Relaxed structures from a DFT study of interstitial H near the interface of Al2O3 on Ge(001)

They can include metastable forms and reference structures, such as a clean host or a free molecule. Learned potentials proposed many of the starting structures, and made any amorphous part.

A periodic cell (Al104Ge192H9O180, net moment 1 μB), relaxed in HSE06:
485
Lattice="11.3521 11.3521 0 -11.3521 11.3521 0 0.9681 0.4424 29.8057" pbc="T T T"
O -2.816 8.742 0.078
O 8.537 8.723 0.083
Ge -6.343 10.553 0.442
Ge 5.012 10.558 0.441
H -3.612 15.929 0.429
Ge -9.296 13.303 0.524
Ge 2.068 13.314 0.529
Ge -6.961 15.578 0.481
Ge 4.394 15.585 0.476
Ge -0.757 4.873 0.747
Ge -3.894 12.782 0.686
Ge 7.467 12.775 0.676
Ge 1.068 6.553 0.811
Ge -3.879 7.45 0.817
Ge 7.416 7.468 0.784
Ge -0.667 16.239 0.762
Ge 1.113 17.939 0.831
Ge -1.473 9.711 0.861
Ge -1.477 21.047 0.863
Ge -2.894 16.756 1.537
Ge 0.311 3.041 1.937
Ge 3.08 5.754 1.945
Ge -8.027 11.635 1.895
Ge 3.343 11.652 1.899
Ge 5.977 14.291 1.92
Ge -5.503 8.8 1.992
Ge 5.843 8.82 2.01
Ge -5.408 14.268 1.96
Ge 0.336 14.389 1.966
Ge 3.101 17.102 1.967
Ge -2.505 5.853 2.103
Ge 0.246 8.485 2.075
Ge 0.241 19.836 2.087
Ge -2.569 11.429 2.176
Ge 8.785 11.423 2.173
Ge -9.599 10.124 3.232
Ge 1.757 10.123 3.23
Ge -6.867 7.262 3.345
Ge 4.469 7.262 3.332
Ge -1.06 1.553 3.387
Ge -4.014 4.411 3.37
Ge -1.06 12.905 3.395
Ge -4.045 15.736 3.413
Ge 1.769 4.325 3.468
Ge -4.006 10.02 3.542
Ge 7.354 10.02 3.548
Ge -6.754 12.918 3.5
Ge 4.641 12.942 3.494
Ge 1.799 15.663 3.486
Ge -1.166 7.24 3.62
Ge -1.131 18.556 3.616
Ge -2.547 2.978 4.781
Ge -5.406 5.857 4.795
Ge 5.934 5.87 4.796
Ge -8.266 8.685 4.772
Ge 3.087 8.686 4.773
Ge -10.987 11.487 4.79
Ge 0.368 11.487 4.793
Ge -2.542 14.329 4.793
Ge 0.316 5.758 4.873
Ge -5.374 11.488 4.915
Ge 5.991 11.491 4.919
Ge -8.193 14.303 4.91
Ge 3.189 14.296 4.922
Ge 0.333 17.084 4.879
Ge -2.578 8.66 4.976
Ge -2.572 19.98 4.955
Ge 1.701 7.247 6.244
Ge 4.525 10.059 6.246
Ge 1.706 18.6 6.245
Ge -1.092 21.448 6.249
Ge -1.133 4.366 6.254
Ge -4 7.21 6.311
Ge -6.829 10.055 6.251
Ge -1.094 10.108 6.262
Ge -9.618 12.882 6.295
Ge -3.932 12.919 6.276
Ge 1.745 12.878 6.293
Ge 7.427 12.923 6.278
Ge -1.128 15.71 6.264
Ge -6.787 15.778 6.259
Ge 4.578 15.78 6.271
Ge -4.002 18.562 6.312
Ge 0.281 2.962 7.682
Ge -2.539 5.788 7.684
Ge 3.136 5.833 7.672
Ge 0.281 8.649 7.681
Ge -5.415 8.657 7.694
Ge 5.94 8.663 7.691
Ge -8.207 11.46 7.703
Ge -2.511 11.509 7.7
Ge 3.15 11.458 7.706
Ge 8.843 11.504 7.696
Ge -5.37 14.345 7.679
Ge 0.291 14.309 7.685
Ge 5.991 14.345 7.687
Ge -2.54 17.137 7.683
Ge 3.141 17.183 7.678
Ge 0.279 19.997 7.678
Ge -1.11 1.564 9.128
Ge -3.934 4.38 9.112
Ge 1.708 4.401 9.09
Ge -6.815 7.244 9.11
Ge -1.139 7.223 9.115
Ge 4.536 7.244 9.102
Ge -3.964 10.076 9.096
Ge 1.706 10.056 9.091
Ge 7.389 10.078 9.096
Ge -6.785 12.903 9.105
Ge -1.109 12.918 9.13
Ge 4.571 12.903 9.107
Ge -3.939 15.73 9.107
Ge 1.712 15.751 9.094
Ge -1.141 18.573 9.114
Ge 1.704 21.408 9.089
Ge 3.098 2.941 10.515
Ge 0.305 5.817 10.546
Ge 5.99 5.826 10.47
Ge -2.567 8.646 10.537
Ge 3.098 8.641 10.511
Ge 8.785 8.646 10.536
Ge -5.342 11.516 10.55
Ge 0.324 11.494 10.508
Ge 11.676 11.494 10.506
Ge -2.542 14.318 10.548
Ge 3.101 14.292 10.518
Ge 0.304 17.168 10.545
Ge 5.992 17.177 10.475
Ge 3.096 19.994 10.512
Ge 6.012 11.516 10.553
Ge 8.811 14.316 10.55
Ge 4.567 4.393 11.824
Ge 4.568 15.745 11.827
Ge -6.84 10.081 11.877
Ge -1.124 10.115 11.885
Ge 4.513 10.08 11.877
Ge 10.228 10.115 11.884
Ge 1.693 1.526 12.005
Ge -1.088 4.35 11.953
Ge -4 7.216 11.963
Ge 7.351 7.215 11.961
Ge 1.698 7.27 11.986
Ge -3.912 12.911 12.023
Ge 1.693 12.877 12.006
Ge 7.441 12.911 12.026
Ge -1.09 15.703 11.952
Ge 1.696 18.622 11.986
Ge -2.513 5.782 13.329
Ge 3.18 5.771 13.263
Ge -5.49 8.665 13.312
Ge 5.863 8.664 13.311
Ge -5.411 14.4 13.318
Ge 5.942 14.4 13.32
Ge -2.515 17.135 13.328
Ge 3.179 17.124 13.263
Ge 0.268 8.775 13.362
Ge -8.211 11.432 13.4
Ge 3.142 11.431 13.4
Ge -2.4 11.508 13.426
Ge 8.953 11.507 13.427
Ge 0.267 20.128 13.362
Ge 0.211 2.873 13.465
Ge 0.21 14.226 13.464
Ge -4.007 10.096 14.603
Ge 7.346 10.095 14.604
Ge 1.803 4.316 14.652
Ge -1.168 7.32 14.692
Ge -6.703 12.852 14.724
Ge 4.648 12.851 14.725
Ge 1.802 15.668 14.652
Ge -1.17 18.672 14.692
Ge 4.477 7.2 14.762
Ge -3.884 15.678 14.782
Ge 7.469 15.678 14.783
Ge 4.476 18.553 14.762
Ge 1.646 10.153 14.923
Ge 1.646 21.505 14.923
Ge -1.226 12.985 15.146
Ge 10.128 12.983 15.146
Ge 0.415 5.898 15.834
Ge 0.414 17.25 15.834
Ge -5.082 6.056 16
Ge 6.269 6.055 16
Ge -2.808 8.585 16.041
Ge 8.544 8.584 16.042
Ge -4.909 11.847 15.983
Ge 6.443 11.847 15.983
Ge -8.248 14.143 16.114
Ge 3.103 14.143 16.113
Ge 2.782 8.357 16.161
Ge 2.781 19.709 16.162
Ge -3.431 13.826 16.392
Ge 7.924 13.826 16.39
Ge 0.575 0.44 16.573
Ge 0.574 11.793 16.571
O -3.897 7.251 16.677
O 7.455 7.25 16.678
O 1.504 7.063 16.824
O 1.502 18.417 16.824
H -0.306 5.216 17.013
H -0.307 16.569 17.013
O 1.768 1.908 17.093
O 1.767 13.262 17.092
O -2.257 9.498 17.389
O 9.095 9.496 17.39
H -5.429 11.484 17.36
H 5.925 11.484 17.361
O -4.968 14.49 17.38
O 6.384 14.49 17.379
O -7.761 9.115 17.471
O 3.592 9.115 17.469
O 3.585 14.893 17.649
O 3.585 3.54 17.651
O 5.788 5.842 17.724
O 5.79 17.194 17.724
O 0.355 10.993 18.079
O -2.647 13.674 18.059
O 8.707 13.674 18.057
O 0.355 22.345 18.081
O -4.874 9.153 18.21
O 6.479 9.153 18.211
Al -6.101 15.571 18.404
Al 5.252 15.571 18.401
Al 1.841 3.145 18.577
Al 0.988 6.751 18.587
Al -4.751 7.35 18.55
Al 6.601 7.349 18.551
Al 1.839 14.499 18.575
Al 0.987 18.103 18.588
Al -6.568 9.172 18.694
Al 4.785 9.172 18.693
O 1.687 5.085 18.805
O 1.688 16.437 18.803
O 0.058 3.057 18.981
Al -3 9.363 18.996
Al 8.353 9.362 18.997
Al -4.304 13.751 18.982
Al 7.049 13.751 18.98
O 0.056 14.41 18.982
O 1.258 8.32 19.182
O -5.561 12.603 19.207
O 5.792 12.604 19.207
O 1.257 19.671 19.183
O -0.603 6.199 19.328
O -0.604 17.55 19.328
O -3.211 7.569 19.391
Al 0.343 9.775 19.378
O -3.211 18.92 19.392
Al 0.343 21.127 19.38
Al -1.488 13.57 19.54
Al 9.866 13.57 19.538
O -6.292 7.673 19.576
O 5.059 7.673 19.575
O -4.759 15.286 19.735
O 6.595 15.286 19.734
O 4.362 4.772 19.829
O -1.288 9.155 19.835
O 4.364 16.126 19.826
O -1.288 20.506 19.837
O -6.896 10.388 19.929
O 4.456 10.389 19.927
Al -0.155 4.573 20.029
Al -0.156 15.925 20.031
O -3.639 10.647 20.053
O 7.714 10.647 20.054
O 2.49 3.008 20.227
Al -5.323 11.278 20.218
Al 6.03 11.278 20.217
O 2.491 14.36 20.224
Al 2.705 4.921 20.33
Al -1.565 7.427 20.328
O -3.243 13.232 20.347
O 8.111 13.231 20.343
Al 2.707 16.273 20.328
Al -1.565 18.779 20.329
O -1.087 12.047 20.554
O 10.268 12.048 20.555
O -1.59 3.734 20.673
O 1.359 10.69 20.69
O -1.59 15.084 20.678
O 1.36 22.042 20.692
O 2.95 6.57 21.081
Al -8.255 10.47 21.089
Al 3.097 10.471 21.086
Al -5.735 15.771 21.138
Al 5.617 15.774 21.136
O 2.951 17.921 21.081
O 1.058 4.959 21.274
Al 4.522 7.489 21.264
Al -2.803 11.66 21.349
Al 8.552 11.661 21.348
O 1.06 16.31 21.274
Al 4.523 18.842 21.264
Al 0.27 11.786 21.648
Al -2.951 14.465 21.605
Al 8.4 14.468 21.598
O 5.649 6.12 21.695
O -0.192 7.364 21.715
Al 11.625 11.788 21.651
O 5.65 17.473 21.695
O -0.191 18.713 21.715
O -2.58 6.97 21.816
O -2.58 18.323 21.817
Al 2.725 2.385 21.873
Al 1.389 6.603 21.921
Al 2.724 13.737 21.869
Al 1.391 17.954 21.922
O -7.839 8.984 22.004
O 3.512 8.985 22
O -5.093 11.508 21.991
O 6.257 11.508 21.991
O -7.904 11.999 22.013
O 3.448 12 22.01
O -5.11 8.503 22.111
O 6.241 8.503 22.11
O -6.789 14.642 22.062
O 4.563 14.646 22.058
O 0.972 1.888 22.324
Al -4.282 6.971 22.28
Al 7.069 6.971 22.279
O 0.969 13.239 22.318
O -4.095 15.562 22.33
O 7.259 15.564 22.329
O -2.54 13.019 22.57
O 8.811 13.024 22.566
O -2.854 10.332 22.672
O 8.5 10.336 22.673
Al -1.318 7.093 23.052
Al -4.594 9.862 23.104
Al 6.758 9.864 23.1
O -0.079 10.879 23.148
Al -6.448 11.942 23.059
Al 4.902 11.943 23.058
Al -1.317 18.447 23.053
O 11.277 10.885 23.152
O 2.577 3.241 23.497
O 2.575 14.594 23.491
O 1.7 6.691 23.582
O 1.703 18.044 23.582
Al -7.498 9.059 23.76
Al 3.852 9.06 23.756
Al -7.054 14.797 23.809
Al 4.296 14.804 23.804
O -3.964 6.432 23.949
O -6.242 10.368 23.865
O 5.108 10.37 23.865
O -3.968 17.782 23.947
Al 0.899 2.684 24.049
Al -1.593 10.241 23.959
Al 9.763 10.245 23.962
Al 0.896 14.038 24.041
Al -4.248 15.93 24.091
Al 7.107 15.931 24.089
O -0.977 5.777 24.229
O -1.351 8.448 24.17
O -0.975 17.133 24.231
O -1.343 19.805 24.166
O -6.527 13.166 24.311
Al -2.486 13.181 24.283
O 4.823 13.173 24.305
Al 8.865 13.185 24.278
O -1.057 2.888 24.42
O 4.42 7.584 24.378
O -1.058 14.24 24.416
O 4.429 18.941 24.386
O -6.056 16.113 24.522
O 5.302 16.117 24.518
O -8.764 10.013 24.639
O 2.587 10.014 24.634
Al 1.045 10.903 24.554
O -3.984 14.106 24.55
O 7.369 14.109 24.553
Al 1.047 22.26 24.56
Al 0.767 5.915 24.722
Al 0.769 17.271 24.724
O -4.218 9.109 24.83
O 7.126 9.111 24.825
O -2.323 11.556 24.98
O 9.029 11.564 24.979
O 1.314 12.577 25.04
O 1.317 1.228 25.052
O 0.869 4.231 25.179
O 0.87 15.583 25.17
Al -1.423 4.388 25.384
Al 4.882 6.329 25.43
Al -3.713 7.46 25.366
Al 7.62 7.459 25.364
Al -1.422 15.74 25.383
Al 4.904 17.686 25.432
O -0.136 10.056 25.575
O -0.138 21.413 25.576
O -3.201 4.7 25.659
O -3.2 16.049 25.659
Al -0.64 8.25 25.93
Al -0.641 19.601 25.925
Al 5.166 12.818 26.047
O 0.661 6.977 26.133
Al -6.179 12.807 26.053
O 0.666 18.333 26.136
Al 6.407 9.98 26.249
O -4.773 11.718 26.168
O 6.573 11.734 26.158
Al -4.937 9.965 26.262
Al -4.048 14.573 26.304
Al 7.299 14.579 26.306
O -2.311 7.63 26.401
Al -8.112 10.143 26.363
Al 3.241 10.144 26.358
O -2.321 18.983 26.386
O -5.012 6.879 26.466
O 6.317 6.875 26.457
O -7.638 11.929 26.465
O 3.713 11.93 26.456
O 2.751 3.094 26.677
O 3.752 5.872 26.717
Al -2.955 11.661 26.709
Al 8.393 11.672 26.706
Al 2.11 12.787 26.738
O 2.759 14.439 26.657
O 3.781 17.225 26.718
Al -9.24 12.789 26.759
O -5.682 14.306 26.812
O 5.658 14.322 26.809
O -6.478 9.6 26.949
O 4.873 9.604 26.947
O -2.83 13.483 26.87
O 8.512 13.49 26.883
Al 0.907 15.183 26.944
Al 0.901 3.833 26.955
O -0.91 4.048 27.041
O 2.751 8.507 26.958
O -0.904 15.399 27.038
O 2.756 19.856 26.966
O -9.67 10.966 27.219
O 1.685 10.972 27.217
Al 2.13 6.836 27.266
O -3.442 9.953 27.313
O 7.906 9.973 27.295
Al 2.148 18.183 27.266
Al -0.095 10.563 27.424
Al -0.101 21.916 27.424
O 0.571 2.162 27.48
O 0.576 13.512 27.47
Al 3.434 4.354 27.627
O -0.652 8.901 27.642
O -1.374 11.731 27.565
O 9.974 11.737 27.567
Al 3.458 15.695 27.603
O -0.669 20.256 27.636
Al -1.219 13.616 27.75
Al 10.129 13.62 27.752
O 1.781 16.439 27.835
O 1.756 5.09 27.867
Al -2.378 8.658 27.929
Al 8.953 8.668 27.901
Al -4.962 6.824 28.273
Al 6.345 6.83 28.263
Al 3.85 8.62 28.433
Al 3.881 19.966 28.426
O -3.356 7.464 28.899
O 7.923 7.533 28.858
H -5.8 10.497 28.892
H 5.555 10.484 28.899
O 6.238 16.548 28.883
O -5.145 16.551 28.873
O 2.501 7.344 28.969
Al -9.231 11.031 28.985
Al 2.121 11.05 28.984
O -8.781 12.708 29.005
O 2.573 12.724 29.013
O 2.551 18.67 28.977
O -6.105 7.793 29.061
O 5.194 7.772 29.069
H -0.372 5.027 29.182
H -0.13 16.331 29.156
O 0.41 10.78 29.291
O 0.408 22.114 29.293
O 3.944 3.763 29.374
O -8.061 9.921 29.443
O 3.285 9.937 29.445
O -1.78 13.924 29.406
O 9.577 13.942 29.409
O 3.955 15.12 29.367
O -4.069 12.102 29.709
O 7.288 12.102 29.697
